PBEsol on HSE06 geometries gives an Y-for-Al substitution neighboring a Mg-for-Al substitution in wurtzite aluminium nitride (charge 0, spin 1/2, about Cs symmetry, nucleus: Al with 4 N at 1.87 to 1.90 Å, 4.52 Å from the atom with the most spin, mean of 2 alike) (remark: the sign means little, as η is near 1) an e²qQ/h of ²⁷Al of -1.97 MHz.